Computed values

Ag2PbSeTe2 (Cmc21) by r2SCAN+D3(BJ) (remark: doubtful: it includes the strain energy of another functional's geometry) => formation energy -0.08 eV/atom